First-principles data

La3AgSnSe7 (lanthanum silver tin selenide) (space group P6_3), at 600 kelvin | r2SCAN+rVV10 | lattice thermal conductivity: 0.66 W m-1 K-1 | κ_L (isotopically pure): 0.67 W m-1 K-1 | lattice thermal conductivity κ_L for 100 nm grains: 0.58 W m-1 K-1 | lattice thermal diffusivity α_L: 0.43 mm²/s | C_V per unit volume: 1.55 MJ/(m³ K) | heat-capacity-weighted anharmonic linewidth (% of frequency): 4.9
NaMnAs (sodium manganese arsenide) (space group P4/nmm), at 300 kelvin | r²SCAN | lattice thermal conductivity (κ_l) along [100]: 5.6 W m-1 K-1 | lattice contribution to the b-axis thermal conductivity: 5.6 W m-1 K-1 | LTC along the c-axis: 2.5 W m-1 K-1
MnV2Se4 (manganese vanadium selenide) (space group C2/m), at 600 kelvin | r²SCAN | lattice thermal conductivity (κ_l) along [100]: 1.6 W m-1 K-1 | lattice contribution to the b-axis thermal conductivity: 2.7 W m-1 K-1 | LTC along the c-axis: 2.2 W m-1 K-1
InGeSe3 (space group P-31m), at 600 kelvin | r2SCAN+rVV10 | lattice thermal conductivity: 1.7 W m-1 K-1 | κ_L (isotopically pure): 1.7 W m-1 K-1 | lattice thermal conductivity κ_L for 100 nm grains: 1.3 W m-1 K-1 | lattice thermal diffusivity α_L: 1.1 mm²/s | C_V per unit volume: 1.60 MJ/(m³ K) | heat-capacity-weighted anharmonic linewidth (% of frequency): 4.3